[HSE06@PBE] zinc-blende CdS [F-43m], (110) surface, 10.5 Å film: ionization potential = 6.64 eV; vs expt.: CdS (phase not stated): ionisation energy 6.7 eV (single crystal, (110) face, 1x1 surface)
[DFT-r2SCAN] ordered GeS0.25Se0.25Te0.5 [Pm], sheet, 1-layer slab (remark: doubtful: it includes the strain energy of another functional's geometry): E_form = -0.06 eV atom⁻¹
[DFT-r2SCAN] MoW2O9 [Cmmm] (remark: doubtful): m_e* = 0.26 m_0
[PBE+D3(BJ)] ordered WSe1.75Te0.25 [P3m1]: lattice parameter along the a axis = 3.303 Å, length of lattice vector c = 25.78 Å